First-principles data

Si-doped Σ3(110) twist grain boundary in bcc tungsten, substituting for W 3.5 Å from the boundary plane, one solute atom per 0.85 nm²
functional: DFT (r2SCAN)
remark: this method missed its lab check
segregation energy relative to a substitutional site in bulk W (negative = favorable segregation): 0.07 eV